Compound & Space group & System & Theory & Remark & Result \\
\hline
Zr$_4$Mo$_4$CN$_7$ & Pm & - & HSE12s & - & DOS within ~0.4 eV of E$_F$ 0.317 states/eV per atom \\
Ga$_2$Al$_2$TeSe$_5$ & P1 & - & DFT (r2SCAN) & - & average electron effective mass 0.30 m₀ \\
BiTeS2O & P4/nmm & neutral Te-on-Bi antisite, 40-atom cell & LAK & - & DOS within ~0.4 eV of E$_F$ 0.163 states/eV per atom \\
CaRh$_4$P$_3$ & P4/mmm & Rh-site Fe, site fraction 1/16 & DFT (r2SCAN) & - & DOS within ~0.4 eV of E$_F$ 0.340 states/eV per atom \\
TiCo$_4$Pt & F$\bar{4}$3m & Co-site Rh, site fraction 1/16 & DFT (r2SCAN) & doubtful & DOS within ~0.4 eV of E$_F$ 0.974 states/eV per atom; spin polarisation near the Fermi level -56.35 %; net μ$_{spin}$ per cell 24.67 Bohr magnetons; largest atomic spin magnetic moment 1.910 Bohr magnetons \\
Ca$_6$Pd$_2$Ge(10$\bar{1}$0) slab & P$\bar{6}$2m & film 20.1 angstroms in thickness & optB88-vdW & doubtful: it includes the strain energy of another functional's geometry & surface energy γ 0.64 J m-2 \\
tetragonal perovskite potassium niobate & - & O-site S (next to 2 Nb), site fraction 1/24 & CAM-B3LYP & - & computed max. energy gap near E$_F$ 4.936 eV; computed highest occupied to lowest unoccupied eigenvalue gap 4.936 eV \\
Ta$_3$Pt$_4$ & - & (110)-cut slab, roughly 7 angstroms thick & EV93 & - & electron work function 4.16 eV \\